Crystal, Symmetry, Theory, Result
Tl2NpCl4F2, C2/m, r²SCAN+rVV10, field gradient Vzz (Tl) 3.09 ×10²¹ V/m²; field gradient's asymmetry (Tl) 0.25; field gradient Vzz (Cl) 4.31 ×10²¹ V/m²; field gradient's asymmetry (Cl) 0.99; quadrupole coupling size (Cl) 8.51 MHz; highest NQR line (Cl) 4.90 MHz
Hf5Ru6Zn, Immm, DFT-r2SCAN, field gradient Vzz (Zn) 0.08 ×10²¹ V/m²; field gradient's asymmetry (Zn) 0.67; quadrupole coupling size (Zn) 0.243 MHz; highest NQR line (Zn) 0.068 MHz
MgTaTeO6, P-31c, DFT-r2SCAN, field gradient Vzz (Mg) 0.31 ×10²¹ V/m²; field gradient's asymmetry (Mg) 0.00; quadrupole coupling size (Mg) 1.50 MHz; highest NQR line (Mg) 0.451 MHz; field gradient Vzz (Ta) 20.2 ×10²¹ V/m²; field gradient's asymmetry (Ta) 0.00
MgAgZnAl2, I4mm, DFT-r2SCAN, field gradient Vzz (Mg) 0.76 ×10²¹ V/m²; field gradient's asymmetry (Mg) 0.00; quadrupole coupling size (Mg) 3.66 MHz; highest NQR line (Mg) 1.10 MHz; field gradient Vzz (Ag) -10.9 ×10²¹ V/m²; field gradient's asymmetry (Ag) 0.00
CaTiIr2Ga, I-4m2, DFT-r2SCAN, field gradient Vzz (Ca) 3.11 ×10²¹ V/m²; field gradient's asymmetry (Ca) 0.00; quadrupole coupling size (Ca) 3.07 MHz; highest NQR line (Ca) 0.658 MHz; field gradient Vzz (Ti) 0.99 ×10²¹ V/m²; field gradient's asymmetry (Ti) 0.00
Sc3Co8Zn, R3m, DFT-r2SCAN, field gradient Vzz (Zn) -0.15 ×10²¹ V/m²; field gradient's asymmetry (Zn) 0.00; quadrupole coupling size (Zn) 0.433 MHz; highest NQR line (Zn) 0.130 MHz
FeCo3Ir, C2/m, DFT-r2SCAN, field gradient Vzz (Fe) -2.15 ×10²¹ V/m²; field gradient's asymmetry (Fe) 0.48
Ba2Mg2As2O, C2/m, DFT-r2SCAN, field gradient Vzz (O) 0.26 ×10²¹ V/m²; field gradient's asymmetry (O) 0.73; quadrupole coupling size (O) 0.161 MHz; highest NQR line (O) 0.045 MHz
Ni5SiP, P4/mmm, DFT-r2SCAN, field gradient Vzz (Si) -0.58 ×10²¹ V/m²; field gradient's asymmetry (Si) 0.00; field gradient Vzz (P) 1.99 ×10²¹ V/m²; field gradient's asymmetry (P) 0.00
CaAlGe, P6_3/mmc, DFT-r2SCAN, field gradient Vzz (Al) 1.27 ×10²¹ V/m²; field gradient's asymmetry (Al) 0.00; quadrupole coupling size (Al) 4.50 MHz; highest NQR line (Al) 1.35 MHz; field gradient Vzz (Ge) -1.75 ×10²¹ V/m²; field gradient's asymmetry (Ge) 0.00
Ni2Pt3Zn, P4/mmm, DFT-r2SCAN, field gradient Vzz (Ni) 4.64 ×10²¹ V/m²; field gradient's asymmetry (Ni) 0.00; quadrupole coupling size (Ni) 18.2 MHz; highest NQR line (Ni) 9.08 MHz; field gradient Vzz (Zn) -3.00 ×10²¹ V/m²; field gradient's asymmetry (Zn) 0.00
BaRh2O6, P-31m, DFT-r2SCAN, field gradient Vzz (O) -7.05 ×10²¹ V/m²; field gradient's asymmetry (O) 0.32; quadrupole coupling size (O) 4.37 MHz; highest NQR line (O) 1.28 MHz
Ba4SbPCl2, P2/m, r²SCAN+rVV10, field gradient Vzz (Sb) 5.65 ×10²¹ V/m²; field gradient's asymmetry (Sb) 0.27; quadrupole coupling size (Sb) 74.2 MHz; highest NQR line (Sb) 21.9 MHz; field gradient Vzz (P) 1.50 ×10²¹ V/m²; field gradient's asymmetry (P) 0.37
AgGa2, P4/mmm, DFT-r2SCAN, field gradient Vzz (Ag) -1.34 ×10²¹ V/m²; field gradient's asymmetry (Ag) 0.00; field gradient Vzz (Ga) -5.57 ×10²¹ V/m²; field gradient's asymmetry (Ga) 0.00; quadrupole coupling size (Ga) 23.0 MHz; highest NQR line (Ga) 11.5 MHz
Ra2ZnBi2, Ibam, r²SCAN+rVV10, field gradient Vzz (Ra) 8.04 ×10²¹ V/m²; field gradient's asymmetry (Ra) 0.87; field gradient Vzz (Zn) 0.41 ×10²¹ V/m²; field gradient's asymmetry (Zn) 0.62; quadrupole coupling size (Zn) 1.22 MHz; highest NQR line (Zn) 0.345 MHz
CsTlSc2S4, P-6m2, DFT-r2SCAN, field gradient Vzz (Cs) -22.0 ×10²¹ V/m²; field gradient's asymmetry (Cs) 0.00; quadrupole coupling size (Cs) 1.82 MHz; highest NQR line (Cs) 0.391 MHz; field gradient Vzz (Tl) -9.53 ×10²¹ V/m²; field gradient's asymmetry (Tl) 0.00